When ordered Al0.75In0.25P0.5As0.5 [Fmm2] is calculated with PBE+D3(BJ) (remark: doubtful: it includes the strain energy of another functional's geometry), the energy of mixing from In2PAs and Al2PAs in the P-4m2 structure is 3.169 meV/atom.